First-principles data

GGA-PBEsol predicts that the (001) surface of Sr3Pd2Ge4 (space group C2/m) (17.5 Å film) has a WF of 3.49 eV. HSE predicts that a (111) slab of GaTi3 (thickness t ≈ 9 Å) has a WF of 4.32 eV. DFT-LDA gives the (11-20) surface of RuIr3 (space group R-3m) (5.4 Å film) a WF of 4.82 eV. GGA-PBEsol gives a (010)-oriented Al4Mg2Sr3 surface (space group C2/m) (film thickness 7.2 Å) a WF of 2.85 eV. r²SCAN predicts that a (010)-oriented Pd13Sn2 surface (space group P-1) (film thickness 11.9 Å) has a WF of 4.73 eV. GGA-PBEsol gives a (100)-oriented surface of chromium(III) phosphide (CrP) (space group I41md) (film thickness 9.0 Å) (remark: doubtful) a WF of 4.79 eV. vdW-DF-C09 predicts that a (10-10)-oriented GaIrSc surface (space group P-62m) (film thickness 6.1 Å) has a WF of 3.32 eV. r²SCAN predicts that a neutral Br monovacancy (site 3 of 4) in a sheet of triniobium octabromide (Nb3Br8) (supercell of 33 atoms) (remark: doubtful) has a WF of 4.60 eV. HSE predicts that a (110) slab of CoPdTiZr (about 8 Å thick, orientation given in the ordered crystal's axes, with iridium in place of the outermost cobalt) has a WF of 4.02 eV. optB88-vdW predicts that a (11-20)-oriented Cu2Ga2YZr surface (space group P-6m2) (film thickness 4.2 Å) has a WF of 3.91 eV. GGA-PBEsol gives the (001) surface of V2TiMoO8 (space group Immm) (9.8 Å film) a WF of 4.92 eV. r²SCAN gives a (001) slab of Co4Ge6Sr (about 8 Å thick, orientation given in the ordered crystal's axes, with lead in place of the outermost germanium) a WF of 4.32 eV. HSE predicts that a (100)-oriented As2CuY surface (space group I4/mmm) (film thickness 7.7 Å) has a WF of 4.58 eV. mBEEF gives a (110)-oriented GaRu4Ti5 surface (space group P4/mmm) (film thickness 8.7 Å) a WF of 4.68 eV. r2SCAN+rVV10 predicts that a (100)-oriented NiP2Y surface (space group I-4m2) (film thickness 9.4 Å) has a WF of 4.01 eV. GGA-PBEsol predicts that the (10-10) surface of Nb2Co3Sn (space group P63/mmc) (12.9 Å film) has a WF of 4.33 eV.